r²SCAN+rVV10 predicts that InGaS3 [C2/m] (remark: doubtful: it includes the strain energy of another functional's geometry) has a ΔH_f of -0.83 eV/atom.
PBE gives a sheet of HfSnS2SeTe a ΔH_f of -0.77 eV/atom.
LDA gives In2Sc3YP6 [#12] (remark: doubtful: it includes the strain energy of another functional's geometry) a ΔH_f of -0.96 eV/atom.
PBE gives In3Sb3SeS8 [#8] (remark: doubtful: it includes the strain energy of another functional's geometry) a ΔH_f of -0.37 eV/atom.
PW91 gives normal spinel Mg2SnO4 [Fd-3m] a ΔH_f of -2.35 eV/atom.
SCAN predicts that SnO2 [#194] (remark: doubtful: it includes the strain energy of another functional's geometry) has a ΔH_f of -1.34 eV/atom. Experiment gives SnO2 (tetragonal, P42/mnm) a formation enthalpy of -580.7 kJ/mol (298 K).
r²SCAN+D3(BJ) gives a two-dimensional structure of In4TeSeS2 [#8] (1 layer) a ΔH_f of -0.58 eV/atom.
PBE predicts that Ti3SiO8 [#71] (remark: doubtful: it includes the strain energy of another functional's geometry) has a ΔH_f of -2.83 eV/atom.
PBE gives Cr2CO [#187] (remark: doubtful) a ΔH_f of -0.63 eV/atom.
PBEsol predicts that Al2InSc2N5 [#12] has a ΔH_f of -1.24 eV/atom.
RPBE predicts that Ru4NbTaSc2Si4 [#6] (remark: doubtful: it includes the strain energy of another functional's geometry) has a ΔH_f of -0.73 eV/atom.
r²SCAN predicts that InAlGa2O6 [#146] has a ΔH_f of -2.32 eV/atom.
PBEsol gives Ga2AlBNP3 [#6] a ΔH_f of -0.39 eV/atom.
PBE+D3 predicts that ordered Sn0.5Si0.5O2 [#30] (remark: doubtful: it includes the strain energy of another functional's geometry) has a ΔH_f of -1.95 eV/atom.
LAK predicts that a sheet of BiSb3Se3Te3 [Cm] (1 layer) (remark: doubtful: it includes the strain energy of another functional's geometry) has a ΔH_f of -0.12 eV/atom.
PBEsol predicts that NaCoOTe [R3m] has a ΔH_f of -0.58 eV/atom.
LDA predicts that MoZrS4 [#59] (remark: doubtful: it includes the strain energy of another functional's geometry) has a ΔH_f of -1.24 eV/atom.
PBEsol+D3 gives SnGe3Si4C8 [#160] (remark: doubtful: it includes the strain energy of another functional's geometry) a ΔH_f of 0.19 eV/atom.
rSCAN gives a two-dimensional structure of Bi2Sb4Se9 (remark: doubtful: it includes the strain energy of another functional's geometry) a ΔH_f of -0.31 eV/atom.
MACE-MPA-0 (machine-learned potential) predicts that BiSb3STeSe4 [#8] (remark: doubtful: it includes the strain energy of another functional's geometry) has a ΔH_f of -0.21 eV/atom.
TPSS predicts that ordered Sn0.5Ge0.5O2 [#65] (remark: doubtful: it includes the strain energy of another functional's geometry) has a ΔH_f of -1.70 eV/atom.
PET-MAD-S 1.6 (machine-learned potential) gives a sheet of Ti2Sn2MoSe10 [C2] (1 layer) (remark: doubtful: it includes the strain energy of another functional's geometry) a ΔH_f of -0.70 eV/atom.
PET-OMat-S (machine-learned potential) predicts that NiFe2OsB4 [#6] has a ΔH_f of -0.23 eV/atom.
LDA predicts that ZrTiSi4 [Amm2] (remark: doubtful: it includes the strain energy of another functional's geometry) has a ΔH_f of -0.72 eV/atom.